Simulation summary

We ran one-shot HSE06 on r2SCAN+rVV10 orbitals and geometries on an m-ZrO₂ (111) slab in vacuum (P21/c, 5 cation layers) (each surface carrying 4 added HF per 49 Å²) (remark: not checked against measurements; sensitive to the arrangement of H; the k-mesh can miss a band edge) and found that its χ (bulk CBM, two-surface average) is 3.27 eV.

We ran r2SCAN+rVV10 on a substrate-free HfO₂ film with a thickness of 7 cation layers, cut parallel to the (101) plane of the polar Pca21 crystal (bare slab, polar direction along c) (remark: not checked against measurements; it may have no barrier to the lower form; only metastable; the k-mesh can miss a band edge) and found that its χ (bulk CBM, P⁺ surface) is 0.71 eV and its EA (bulk band edge, negative polar face) is 3.01 eV.